DFT results

* bare α-Al2O3(0001), surface Al atom (bonded to 3 O, and to N of the adsorbate; 0.3 Å above the adsorbate-free surface's top heavy atom) beside intact adsorbed HNMe2, coverage 0.73 per nm²: HSE06 ΔSCF on r2SCAN+rVV10 geometries aluminum 2p3/2 core-electron binding energy shift (ΔCEBE) from the same level in the substrate -0.45 eV